PBEsol on HSE06 geometries run on wurtzite GaN in P63mc, Mn on Ga's site next to S on N's site, charge 0, spin 5/2, about Cs symmetry, nucleus: Ga with 4 N at 1.90 to 1.96 Å, 3.22 Å from the atom with the most spin, mean of 2 alike finished: ⁶⁹Ga quadrupole coupling constant = -11.0 MHz, integrated spin magnetization in the atom's Voronoi volume = 0.015 electrons
r2SCAN on HSE06 geometries run on beta-Ga2O3 in C2/m, Ir on Ga's site, charge +1, spin 1/2, on the Ga site with 6 O at a mean 2.00 Å, about Cs symmetry, nucleus: Ga with 4 O at 1.82 to 1.91 Å, 3.36 Å from the atom with the most spin finished: ⁶⁹Ga quadrupole coupling constant = 21.3 MHz, integrated spin magnetization in the atom's Voronoi volume = 0.005 electrons